Q: What does transition-state theory on r²SCAN+rVV10 give for the reaction C11H19O2* + H2 → Hthd + H* at a full inhibitor layer of 2,2,6,6-tetramethyl-3,5-heptanedione (enol) (bound by Hthd + OH* → C11H19O2* + H2O; 1.4 per nm²) on amorphous SiO2 surface bearing 4.1 OH groups per nm² (in-plane cell area 1.45 nm², pressure of the gas 10 Pa) (remark: this method missed its lab check on layers' densities and losses; one patch of a glass that a learned potential made; the reference surface relaxed to a lower form; the slab has a lower form)?
A: The activation energy of the reaction from the adsorbed state, from the local Arrhenius slope at 250 °C is 1.94 eV, the log₁₀ of the Arrhenius prefactor for the surface reaction starting from the adsorbed state, in s⁻¹, at 250 °C is 10.9, the log10 of the rate constant from the adsorbed state in s⁻¹ at 250 °C is -7.8, the log10 k_r (reverse reaction, k_r in s⁻¹) at 250 °C is 0.3, the Arrhenius activation energy for desorption of the gaseous product at 250 °C is 0.79 eV and the log10(A_des / s⁻¹) for the gaseous product at 250 °C is 17.9.

Q: What does transition-state theory on rev-vdW-DF2//r²SCAN+rVV10 give for the reaction O-H* + MoO2Cl2 → O-MoO2Cl* + HCl at a full inhibitor layer of (dimethylamino)trimethylsilane (bound by SiMe3(NMe2) + H* → SiC3H9* + C2H7N; 2.7 per nm²) on amorphous Al2O3 surface bearing 7.2 OH groups per nm² (in-plane cell area 1.11 nm², pressure of the gas 10 Pa) (remark: not checked against measurements; one patch of a glass that a learned potential made; the slab has a lower form; with estimated vibrations)?
A: The activation energy of the reaction from the adsorbed state, from the local Arrhenius slope at 400 °C is 0.73 eV, the log10 of the rate constant from the adsorbed state in s⁻¹ at 400 °C is 6.3, the log10 k_r (reverse reaction, k_r in s⁻¹) at 400 °C is 12.3 and the log10 of the reactive uptake coefficient at 400 °C is -7.4.

Task: estimate the transition-state theory on rev-vdW-DF2//r²SCAN+rVV10 result for the reaction O-H* + MoCl5 → O-MoCl4* + HCl at a full inhibitor layer of (dimethylamino)trimethylsilane (bound by SiMe3(NMe2) + H* → SiC3H9* + C2H7N; 3.9 per nm²), less one molecule per cell, on amorphous Ta2O5 with 4.7 OH per nm² (1.27 nm² cell, gas at 10 Pa) (remark: not checked against measurements; from a constrained structure, not a true saddle; one patch of a glass that a learned potential made; the slab has a lower form; the true top may be higher; with estimated vibrations).
Answer: activation energy of the reaction from the adsorbed state, from the local Arrhenius slope at 400 °C 1.41 eV, log10 of the rate constant from the adsorbed state in s⁻¹ at 400 °C 1.8 and log10 of the reactive uptake coefficient at 400 °C -12.5

Task: estimate the transition-state theory on HSE06-D3(BJ)//r²SCAN+rVV10 result for the reaction C2H3O2* + H2 → AcOH + H* at a full inhibitor layer of acetic acid (bound by AcOH + OH* → C2H3O2* + H2O; 4.5 per nm²) on hydroxylated monoclinic ZrO2(-111), with 4.5 bridging OH per nm² (1.33 nm² cell, gas at 10 Pa) (remark: r2SCAN+rVV10 missed its lab check on layers' densities and losses; an unconfirmed saddle; with estimated vibrations).
Answer: activation energy of the reaction from the adsorbed state, from the local Arrhenius slope at 250 °C 1.02 eV, log10 of the rate constant from the adsorbed state in s⁻¹ at 250 °C 3.1 and log10 of the reactive uptake coefficient at 250 °C -18.2

Q: What does transition-state theory on optB88-vdW//r²SCAN+rVV10 give for the reaction Ru(tmm)(CO)3 → Ru(tmm)(CO)2* + CO* (Ru(tmm)(CO)3 = tricarbonyl(trimethylenemethane)ruthenium) at a full inhibitor layer of butanethiol (bound by BuSH → C4H9* + S* + ½ H2; 2.7 per nm²) on clean (110) surface of tungsten (in-plane cell area 1.48 nm², pressure of the gas 10 Pa) (remark: not checked against measurements; the inhibitors move aside, over an unknown barrier; with estimated vibrations)?
A: The activation energy of the reaction from the adsorbed state, from the local Arrhenius slope at 250 °C is 0.54 eV, the log10 of the rate constant from the adsorbed state in s⁻¹ at 250 °C is 5.2, the log10 k_r (reverse reaction, k_r in s⁻¹) at 250 °C is 3.0 and the log10(forward TOF / s⁻¹) at 250 °C, without the back reaction is -2.2.

Task: estimate the transition-state theory on rev-vdW-DF2//r²SCAN+rVV10 result for the reaction Hf(NMe2)4 → C8H23HfN4* + H* (by C-H scission; Hf(NMe2)4 = tetrakis(dimethylamido)hafnium) at a full inhibitor layer of trimethoxy(propyl)silane (bound by Si(nPr)(OMe)3 → SiC6H15O3* + ½ H2; 1.9 per nm²) on bare Ru(0001) (1.57 nm² cell, gas at 10 Pa) (remark: not checked against measurements; with estimated vibrations).
Answer: activation energy of the reaction from the adsorbed state, from the local Arrhenius slope at 250 °C 1.31 eV, log10 of the rate constant from the adsorbed state in s⁻¹ at 250 °C -4.0, log10 k_r (reverse reaction, k_r in s⁻¹) at 250 °C 6.7 and log10 of the reactive uptake coefficient at 250 °C -18.0

Q: What does transition-state theory on rev-vdW-DF2//r²SCAN+rVV10 give for the reaction [C2H3O2]* + Ru(cymene)(chd) → [C2H3O2]Ru(cymene)* + chd (Ru(cymene)(chd) = (1,3-cyclohexadiene)(p-cymene)ruthenium) at a full inhibitor layer of acetic acid (bound by AcOH + NH2* → C2H3O2* + NH3; 4.3 per nm²) on amorphous Si3N4 surface with 4.3 NH2 nm⁻² and 4.3 NH nm⁻² (in-plane cell area 1.16 nm², pressure of the gas 10 Pa) (remark: not checked against measurements; from a constrained structure, not a true saddle; its edge-sharing tetrahedra may be unusually reactive; one patch of a glass that a learned potential made; the slab has a lower form; the true top may be higher; with estimated vibrations)?
A: The activation energy of the reaction from the adsorbed state, from the local Arrhenius slope at 250 °C is 3.40 eV, the log10 of the rate constant from the adsorbed state in s⁻¹ at 250 °C is -18.5 and the log10 of the reactive uptake coefficient at 250 °C is -30.4.

Task: estimate the transition-state theory on optB88-vdW//r²SCAN+rVV10 result for the reaction [C2H5O]* + Hf(NMe2)4 → NMe2* + [C2H5O]Hf(NMe2)3 (Hf(NMe2)4 = tetrakis(dimethylamido)hafnium) at a full inhibitor layer of ethanol (bound by EtOH → C2H5O* + ½ H2; 6.7 per nm²), less one molecule per cell, on bare (100) face of TiN (in-plane cell area 1.78 nm², pressure of the gas 10 Pa) (remark: not checked against measurements; with estimated vibrations).
Answer: activation energy of the reaction from the adsorbed state, from the local Arrhenius slope at 250 °C 2.61 eV, log10 of the rate constant from the adsorbed state in s⁻¹ at 250 °C -17.4 and log10 of the reactive uptake coefficient at 250 °C -28.8

Q: What does transition-state theory on rev-vdW-DF2//r²SCAN+rVV10 give for the reaction [C5H9O2]* + Hf(NMe2)4 → NMe2* + [C5H9O2]Hf(NMe2)3* (Hf(NMe2)4 = tetrakis(dimethylamido)hafnium) at a full inhibitor layer of pivalic acid (bound by tBuCOOH + OH* → C5H9O2* + H2O; 3.3 per nm²) on amorphous HfO2 surface bearing 6.7 OH groups per nm² (in-plane cell area 1.19 nm², pressure of the gas 10 Pa) (remark: not checked against measurements; a higher saddle may lie on the way; an unconfirmed saddle; one patch of a glass that a learned potential made; with estimated vibrations)?
A: The activation energy of the reaction from the adsorbed state, from the local Arrhenius slope at 250 °C is 2.21 eV, the log10 of the rate constant from the adsorbed state in s⁻¹ at 250 °C is -13.8 and the log10(forward TOF / s⁻¹) at 250 °C, without the back reaction is -24.7.

Q: What does transition-state theory on optB88-vdW//r²SCAN+rVV10 give for the reaction [C5H7O2]* + Ru(dmbd)(CO)3 → [C5H7O2]Ru(dmbd)(CO)2* + CO (Ru(dmbd)(CO)3 = tricarbonyl(2,3-dimethylbutadiene)ruthenium) at a full inhibitor layer of acetylacetone (enol) (bound by Hacac → C5H7O2* + ½ H2; 2.7 per nm²) on clean (111) surface of copper (in-plane cell area 1.48 nm², pressure of the gas 10 Pa) (remark: not checked against measurements; with estimated vibrations)?
A: The activation energy of the reaction from the adsorbed state, from the local Arrhenius slope at 250 °C is 1.93 eV, the log10 of the rate constant from the adsorbed state in s⁻¹ at 250 °C is -7.5, the log10 k_r (reverse reaction, k_r in s⁻¹) at 250 °C is 11.0 and the log10 of the reactive uptake coefficient at 250 °C is -20.5.

Q: What does transition-state theory on HSE06-D3(BJ)//r²SCAN+rVV10 give for the reaction AsH3 → AsH2* + H* on bare Si(100) in the p(2×2) buckled-dimer reconstruction (in-plane cell area 1.18 nm², pressure of the gas 10 Pa) (remark: r2SCAN+rVV10 missed its lab check on sticking probabilities; a lower path may exist)?
A: The activation energy of the reaction from the adsorbed state, from the local Arrhenius slope at 250 °C is 0.23 eV, the log10 of the rate constant from the adsorbed state in s⁻¹ at 250 °C is 10.2, the log10 k_r (reverse reaction, k_r in s⁻¹) at 250 °C is -1.4 and the log10 of the reactive uptake coefficient at 250 °C is 0.0.

Q: What does transition-state theory on HSE06-D3(BJ)//r²SCAN+rVV10 give for the reaction [C4H12NSi]H* + Ru(EtCp)2 → [C4H12NSi]Ru(EtCp)* + EtCpH (Ru(EtCp)2 = bis(ethylcyclopentadienyl)ruthenium) at a full inhibitor layer of bis(dimethylamino)dimethylsilane (bound by SiMe2(NMe2)2 + 2 H* → SiC4H13N* + C2H7N; 2.0 per nm²) on a-WO3 surface (4.1 OH nm⁻²) representing the native oxide of tungsten (in-plane cell area 1.46 nm², pressure of the gas 10 Pa) (remark: not checked against measurements; a structure isn't fully relaxed; from a constrained structure, not a true saddle; one patch of a glass that a learned potential made; with estimated vibrations)?
A: The activation energy of the reaction from the adsorbed state, from the local Arrhenius slope at 250 °C is 5.07 eV, the log10 of the rate constant from the adsorbed state in s⁻¹ at 250 °C is -35.7 and the log10 of the reactive uptake coefficient at 250 °C is -46.6.

Task: estimate the transition-state theory on optB88-vdW//r²SCAN+rVV10 result for the reaction O-[C3H9Si]* + Ru(EtCp)2 → O-Ru(EtCp)* + [C3H9Si]EtCp (Ru(EtCp)2 = bis(ethylcyclopentadienyl)ruthenium) at a full inhibitor layer of (dimethylamino)trimethylsilane (bound by SiMe3(NMe2) + H* → SiC3H9* + C2H7N; 3.4 per nm²) on amorphous TiO2 surface bearing 4.1 OH groups per nm² (in-plane cell area 1.46 nm², pressure of the gas 10 Pa) (remark: not checked against measurements; a higher saddle may lie on the way; one patch of a glass that a learned potential made; with estimated vibrations).
Answer: activation energy of the reaction from the adsorbed state, from the local Arrhenius slope at 250 °C 3.95 eV, log10 of the rate constant from the adsorbed state in s⁻¹ at 250 °C -25.3, log10 k_r (reverse reaction, k_r in s⁻¹) at 250 °C 4.3 and log10 of the reactive uptake coefficient at 250 °C -35.3

Task: estimate the transition-state theory on optB88-vdW//r²SCAN+rVV10 result for the reaction Mo(NtBu)2(NMe2)2 → Mo(NtBu)2(NMe2)* + NMe2* (Mo(NtBu)2(NMe2)2 = bis(tert-butylimido)bis(dimethylamido)molybdenum) at a full inhibitor layer of butanal (bound by butanal → C4H7O* + ½ H2; 5.9 per nm²), less one molecule per cell, on clean (110) surface of molybdenum (in-plane cell area 1.54 nm², pressure of the gas 10 Pa) (remark: not checked against measurements; a structure isn't fully relaxed; from a constrained structure, not a true saddle; with estimated vibrations).
Answer: activation energy of the reaction from the adsorbed state, from the local Arrhenius slope at 250 °C 4.95 eV, log10 of the rate constant from the adsorbed state in s⁻¹ at 250 °C -39.2 and log10 of the reactive uptake coefficient at 250 °C -50.2

Task: estimate the transition-state theory on rev-vdW-DF2//r²SCAN+rVV10 result for the reaction [C4H9S]* + MoCl5 → Cl* + [C4H9S]MoCl4 at a full inhibitor layer of butanethiol (bound by BuSH + OH* → C4H9S* + H2O; 4.1 per nm²) on amorphous MoO3 with 4.1 OH per nm² (a model of molybdenum's native oxide) (1.46 nm² cell, gas at 10 Pa) (remark: not checked against measurements; a lower path may exist; from a constrained structure, not a true saddle; one patch of a glass that a learned potential made; with estimated vibrations).
Answer: activation energy of the reaction from the adsorbed state, from the local Arrhenius slope at 400 °C 1.43 eV, log10 of the rate constant from the adsorbed state in s⁻¹ at 400 °C 1.7 and log10 of the reactive uptake coefficient at 400 °C -10.8